Task: estimate the DFT (r2SCAN) result for Nb<sub>2</sub>CoZn<sub>3</sub> (P6<sub>3</sub>/mmc).
Answer: absorption of a small sphere in water (400 to 700 nm) 14 μm²/μm³ and absorption of a small sphere in water (700 to 1350 nm) 4.5 μm²/μm³

Task: estimate the DFT (r2SCAN) result for EuNiSi<sub>2</sub> (Cmcm).
Answer: shear modulus 67.4 GPa, Young's modulus 166 GPa, Poisson ratio 0.23, density 6.47 g/cm³, hydrostatic bulk modulus 103 GPa and universal anisotropy index 0.23

Task: estimate the DFT (r2SCAN) result for YPd<sub>2</sub> (Cmcm).
Answer: states at the Fermi level 0.37 per eV per atom

Q: What does DFT (r2SCAN) give for Nb<sub>6</sub>CoSn<sub>2</sub> (P-62m)?
A: The nearest neighbours (Nb–Co) is 2.48 Å and the nearest neighbours (Nb–Sn) is 2.87 Å.

Q: What does r²SCAN+U+rVV10 give for roubaultite (Cu<sub>2</sub>U<sub>3</sub>O<sub>8</sub>(CO<sub>3</sub>)<sub>2</sub>(OH)<sub>2</sub>·4H<sub>2</sub>O)?
A: The field gradient Vzz (Cu) is -17.7 ×10²¹ V/m², the field gradient's asymmetry (Cu) is 0.13, the quadrupole coupling size (Cu) is 93.9 MHz, the highest NQR line (Cu) is 47.1 MHz, the field gradient Vzz (C) is 2.63 ×10²¹ V/m² and the field gradient's asymmetry (C) is 0.21.

Task: estimate the DFT (r2SCAN) result for Nb<sub>2</sub>VPd (P4/mmm).
Answer: field gradient Vzz (Nb) 1.40 ×10²¹ V/m², field gradient's asymmetry (Nb) 0.00, quadrupole coupling size (Nb) 10.9 MHz, highest NQR line (Nb) 1.81 MHz, field gradient Vzz (V) 3.82 ×10²¹ V/m² and field gradient's asymmetry (V) 0.00

Task: estimate the hybrid DFT (HSE06) result for PmPuO<sub>4</sub> (R-3m) (remark: 4f levels left out).
Answer: calculated least direct gap 2.80 eV

Task: estimate the DFT (r2SCAN) result for MnPt<sub>4</sub> (C2/m).
Answer: states at the Fermi level 0.82 per eV per atom

Q: What does DFT (r2SCAN) give for 9R Li (R-3m)?
A: The daylight through a 10 nm film is 71 %, the width of hyperbolic range is 0.00 eV and the mean interband ε2 from 800 to 2500 nm is 2.6.

Q: What does DFT (r2SCAN) give for La<sub>4</sub>In<sub>3</sub>Ge (Pmm2)?
A: The electrons per atom (filled shells, La 5d) is 2.0, the band centre from the Fermi level (filled shells, La 5d) is -1.39 eV, the electrons per atom (filled shells, La 4f) is 0.1, the band centre from the Fermi level (filled shells, La 4f) is -1.01 eV, the electrons per atom (filled shells, In 5s) is 1.1 and the band centre from the Fermi level (filled shells, In 5s) is -5.24 eV.

Task: estimate the hybrid DFT (HSE06) result for ethylene glycol (C<sub>2</sub>H<sub>6</sub>O<sub>2</sub>).
Answer: calculated least direct gap 7.51 eV and calculated band gap with spin-orbit coupling 7.44 eV

Q: What does DFT (r2SCAN) give for CoRh<sub>2</sub>Ga<sub>3</sub> (P4/mmm)?
A: The nearest neighbours (Co–Ga) is 2.50 Å and the nearest neighbours (Rh–Ga) is 2.59 Å.